## gas-phase reaction WF6 + SiH(NH2)3 → WHF5 + SiF(NH2)3, second reactant: a molecular model of a hydride on nitride; surface modeled: silicon nitride
ωB97M-V//ωB97X-D3(BJ) results
remark: not checked against measurements; part of the path wasn't followed, so the barrier may be higher
enthalpy of activation at 298 K (singlet pathway, from separated reactants): 48.3 kJ mol⁻¹

## gas-phase reaction Hf(MeCp)(NMe2)3 → Hf(MeCp)H(NMe2)2 + MeN=CH2
CCSD(T)//PBE0-D3(BJ) results
remark: not checked against measurements
single-step enthalpy barrier at 298 K: 190.4 kJ mol⁻¹